Q: What does r2SCAN+rVV10 give for cubic FeNi₃ (100) on an orthorhombic NiGe (001) substrate?
A: The work of separation is 3.70 J/m2, the shortest interatomic distance across the interface is 2.28 Å and the contact potential V_c is 0.23 eV.

Q: What does r2SCAN+rVV10 give for Rh (111)/RhSi (001) (remark: this method failed its lab check)?
A: The work of separation is 4.32 J/m2, the interfacial work of adhesion (bounded above by 2γ of the metal) is 4.32 J/m2 and the equilibrium contact angle is 52 °.

Q: What does r2SCAN+rVV10 give for P63/mmc PtSn(10-10) on Fm-3m Rb2Se(110) (remark: this method failed a lab check: work of separation)?
A: The work of separation is 1.01 J/m2.

Task: estimate the r2SCAN+rVV10 result for Pnnm CrB4(100) on I4/mmm OsAl2(001) (remark: this method failed a lab check: work of separation).
Answer: work of separation 3.85 J/m2

Q: What does r2SCAN+rVV10 give for columbite MgNb₂O₆ (100) on a cubic ZnGa₂O₄ (111) substrate?
A: The work of separation is 2.91 J/m2, the shortest interatomic distance across the interface is 1.90 Å and the interface dipole potential step ΔV is -1.34 eV.

Q: What does r2SCAN+rVV10 give for cubic Y₂Ti₂O₇ (100) on an orthorhombic BiVO₄ (010) substrate?
A: The work of separation is 1.01 J/m2, the shortest interatomic distance across the interface is 2.12 Å and the interface dipole potential step ΔV is -0.45 eV.

Q: What does r2SCAN+rVV10 give for tetragonal BaNb₄O₆ (001) on a L21 Co₂FeAl (100) substrate?
A: The work of separation is 3.38 J/m2, the shortest interatomic distance across the interface is 2.04 Å and the contact potential V_c is -1.63 eV.

Q: What does r2SCAN+rVV10 give for P-3m1 CaMg2As2(0001) on F-43m GaSb(111)A?
A: The work of separation is 1.01 J/m2, the shortest interatomic distance across the interface is 2.57 Å and the interface dipole potential step ΔV is -1.02 eV.